Computed values

Calculations on the band of the torsion of CH3 bonded to C (the higher in wavenumber of 2 such; one mode per cell) at the reacting site after the step SiH3(NiPr2) → SiH3* + NiPr2* on bare Ru(0001) (1.0 nm² cell) with PBEsol (remark: such values missed their lab check in r2SCAN+rVV10; the product may have lower forms) yield a harmonic wavenumber of 346 cm-1. Calculations on the band of the skeletal bend at CH bonded to two C and Rh (mixed with the skeletal bend at Rh bonded to two C and 9 Rh; the highest in wavenumber of 3 such; one mode per cell) at the reacting site before the step C5H5* + H* → CpH (earlier: CpH dissociates at a bond to H) on uncovered (111) face of rhodium (1.0 nm² cell) with rev-vdW-DF2 (remark: such values missed their lab check in r2SCAN+rVV10) yield a harmonic wavenumber of 749 cm-1. Calculations on the band of the Si-O stretch of O bonded to B and Si (mixed with the bend of OH bonded to Si; motion of the slab's own bonds; one mode per cell) at the reacting site after the step O-H* + BCl3 → O-BCl2* + HCl on SiO2(101) (α-cristobalite, 4.9 single silanols/nm²) (1.6 nm² cell) with rev-vdW-DF2 (remark: such values missed their lab check in r2SCAN+rVV10; the product may have lower forms) yield a harmonic wavenumber of 870 cm-1. Calculations on a S_As-C_As pair in cubic GaAs (charge 0, Cs symmetry, local vibrational mode: the highest of 3, mainly a stretch of Ga-C) with HSE06 at r2SCAN's lattice yield a harmonic wavenumber (64-site cell, one k-point) of 587 cm-1. Calculations on the band of the bend of GeH bonded to three Si (2 modes per cell) at the reacting site after the step O-H* + MoO2Cl2 → O-MoO2Cl* + HCl on Si0.5Ge0.5(100) with each dimer bearing OH at its Si end and H at its Ge end, on alternating sides from dimer to dimer along the row (1.2 nm² cell) with r2SCAN+rVV10 (remark: one random arrangement of the alloy; the product may have lower forms) yield a harmonic wavenumber (intensity-weighted mean) of 565 cm-1 and a harmonic wavenumber with D in place of H of 428 cm-1. With r2SCAN+rVV10, we obtain for the band of the C-H stretch of CH3 bonded to N (the 3rd highest in wavenumber of 6 such; one mode per cell) at the reacting site after the step Hf(NMe2)4 → Hf(NMe2)3* + NMe2* on bare AlN(10-10) (0.9 nm² cell) (remark: the product may have lower forms) a harmonic wavenumber of 3088 cm-1, an anharmonic wavenumber (Morse estimate) of 2959 cm-1 and a harmonic wavenumber with D in place of H of 2281 cm-1. With r2SCAN, we obtain for a Si_In-Cd_In pair in cubic InP (F-43m, no. 216) (charge 0, Cs symmetry, local vibrational mode: the 2nd highest of 8 found about its light atoms) (remark: further local modes may be missing) a harmonic wavenumber of 408 cm-1, a harmonic wavenumber (64-site cell, one k-point) of 409 cm-1 and a harmonic wavenumber (³⁰Si in place of ²⁸Si at the defect's Si) of 400 cm-1. With r2SCAN+rVV10, we obtain for the band of the antisymmetric deformation of CH3 bonded to Al and Mo (the lower in wavenumber of 2 such; one mode per cell) at the reacting site after the step AlHMe2 → AlMe2* + H* on uncovered (110) face of molybdenum (1.1 nm² cell) (remark: such values missed their lab check in r2SCAN+rVV10; the product may have lower forms) a harmonic wavenumber of 1322 cm-1 and a harmonic wavenumber with D in place of H of 955 cm-1.